First-principles data

## O at the Σ9 (221)[1-10] symmetric tilt grain boundary in fcc Ir, substituting for Ir, 4.51 solute atoms per nm²
PBEsol + Landauer transport results
remark: the same calculation in r2SCAN missed its lab check on pure metals' clean boundaries; may not be converged
specific resistance added to the clean boundary's: 0.315 fΩ m²
specific resistance: 0.925 fΩ m²
mean electron reflection probability: 64.7 %
Landauer conductance per area: 0.6988 ×10¹⁵ S/m²

## reaction Ti(C6H6)2* → Ti(cyclo[CCHCHCHCHCH])(C6H6)* + H* on Si/Ti-terminated C54-TiSi2(131) (axes a < b < c)
rev-vdW-DF2 results
remark: this method missed its lab check; the barrier may be too low, as DFT didn't follow the whole path
activation barrier from the adsorbed reactant: 0.54 eV
energy of the transition state relative to the gas-phase reactant: -0.87 eV

## vacancy on the Si site near the interface of the ZrO2/SiO2 layers on Si(001), 7.2 Å into the silicon beneath its SiO2-covered top (001) surface (interface 1), position bonded to 4 Si
HSE06 hybrid DFT results
remark: one site in one model; the defect moves or rebonds away from this site
net spin moment (charge state -1): 1 μB
shortest distance across the vacancy, Si-Si (charge state -1): 2.42 Å
largest Hirshfeld spin of one atom, on Si (charge state -1): 0.44 μB

## CH3CH(CH3)NCCH3 surface species on a NiAl(100) slab with aluminum termination
rev-vdW-DF2 results
remark: this method missed its lab check
formation energy (against CH4(g), NH3(g) and H2(g)): 2.49 eV